According to r2SCAN-D4//ωB97X-D3(BJ), the gas-phase dissociative ionization e⁻ + TeCl(SMe) → Te(SMe)⁺ + Cl + 2 e⁻ (remark: not checked against measurements; a ground state's spin is unsure) has an E$_{th}$ (thermochemical, 0 K) of 10.72 eV.
At the transition-state theory on ωB97M-V//r2SCAN+rVV10 level, 1-octanethiol adsorbed on a-Si$_{3}$N$_{4}$ slab terminated by NH$_{2}$ (4.3 nm⁻²) and NH (4.3 nm⁻²) (cell footprint 2.33 nm², gas pressure set to 10 Pa) (remark: not checked against measurements; one patch of a glass that a learned potential made; the slab has a lower form) shows a log10 θ$_{eq}$ of the intact molecule at 250 °C, neglecting reactions of -5.5.
According to vdW-DF2, ZrCl$_{4}$ adsorbed on a bare CoSi$_{2}$(111) slab with a Si-Co-Si surface trilayer (undissociated, 0.91 molecules/nm²) (remark: not checked against measurements; at best metastable, as a reacted form is lower in r2SCAN+rVV10) has an adsorbate binding energy E$_{b}$ (more negative = stronger binding) of -0.31 eV.
According to r2SCAN+rVV10, polar orthorhombic (Pca21) ZrO$_{2}$ with Y on 6.25% of the cation sites and compensating vacancies on 1.56% of the O sites ((001) thin film under -2% biaxial strain, one quasirandom Zr$_{30}$Y$_{2}$O$_{63}$ supercell) has a mean Born dynamical charge of Y of 4.01 e, a mean Born dynamical charge of Zr of 5.35 e and a mean Born dynamical charge of O of -2.67 e.